We ran DFT-PBEsol on randomly distributed substitutional Mg on Al sites in tetragonal copper dialuminide [I4/mcm] (2.9 defects per 100 lattice sites, i.e. 4% of the Al sublattice) and found that its d$_{min}$(Mg–Mg) is 3.22 Å, its shortest Mg–Cu distance is 2.60 Å, its shortest Mg–Al distance is 2.84 Å, its d$_{min}$(Cu–Cu) is 2.39 Å, its shortest Cu–Al distance is 2.50 Å and its d$_{min}$(Al–Al) is 2.67 Å.